formula & symmetry & case & functional & result \\
\hline
hexagonal MoNi & P$\bar{6}$m2, hexagonal & - & WC & formation energy 0.1 eV per atom \\
hexagonal BiTeCl (bismuth tellurochloride) & P6$_3$mc, hexagonal & under biaxial strain of +1.5% in the (0001) plane & PBE+D3(BJ) & volume 33 Å³ per atom \\
high-temperature tetragonal niobium oxyphosphate & - & +2.25% shear, axes [001] and [100] & PBEsol & hole mass (harmonic mean over directions) 2.139 m_e \\
rhombohedral Li$_4$Au & R$\bar{3}$m, rhombohedral & - & PBE & density of states within about 0.2 eV of the Fermi level 0.387 states/eV per atom \\